[r²SCAN molecular dynamics] ordered Si₀.₅Ge₀.₅ (F-43m, no. 216), knocked-on germanium atom, bonded to 4 Si, 144-atom cell at 0 K, kicked along [-0.2 -1 -0.57], 29° from pointing at a bonded neighbour, on a line that passes 1.2 Å from the Si atom 2.1 Å ahead, one trajectory after a recoil of 22.6 eV: kinetic energy of the struck atom (at 58.34 fs) = 3.12 eV, kinetic energy of the struck atom (at 88.66 fs) = 0.96 eV, kinetic energy of the struck atom (at 133.68 fs) = 0.08 eV, kinetic energy of the struck atom (at 198.27 fs) = 0.31 eV, kinetic energy of the struck atom (at 295.5 fs) = 2.07 eV, kinetic energy of the struck atom (at 444.08 fs) = 0.40 eV
[LAK on r²SCAN geometries] InGaZnO₄ in a low-density amorphous state at 5.53 g/cm³, O atom (of a hydroxyl; neighbours Zn at 2.05 Å (which has 4 O), In at 2.16 Å (6 O), In at 2.57 Å (6 O); H at 0.968 Å; 0.97 Å from the defect) at interstitial H (charge +1; as a hydroxyl; nearest metals Zn at 2.4 Å, In at 2.6 Å, In at 2.7 Å, Ga at 2.9 Å and In at 3.4 Å) (remark: such values missed their lab check; a learned potential made the glass; includes a lasting rearrangement of the glass): quadrupole coupling C_Q of ¹⁷O = -6.42 MHz, field-gradient asymmetry η = 0.13
[HSE06 on r²SCAN geometries] GaN (P63mc), Sb on Ga's site at the prismatic stacking fault on (11-20), with a shift of 1/2[1-101], charge 0 (remark: not checked against measurements): segregation energy (on the site nearest the fault plane, negative if bound) = -1.555 eV
[r²SCAN+rVV10] monoclinic P21/c Hf₀.₅Zr₀.₅O₂ doped with 12.5% Ti on the cation sites, stress-free, one quasi-random Hf14Zr14Ti4O64 cell: monoclinic angle = 99.2 degrees, volume per cation site = 33.97 Å³